Computed values

| crystal | system | method | remark | optical effective mass (undoped host with as many holes in rigid bands) [m_e] | unscreened plasma energy (undoped host with as many holes in rigid bands) [eV] |
|---|---|---|---|---|---|
| 2H-MoS2:As (P63/mmc, [As] = 3.7×10²⁰ cm⁻³, 1% of S sites) | bulk layered crystal, periodic array of neutral dopants, at the undoped r2SCAN+rVV10 lattice, no spin-orbit coupling | r2SCAN on r2SCAN+rVV10 geometries | the same calculation in HSE06 missed its lab check | 0.785 | 0.805 |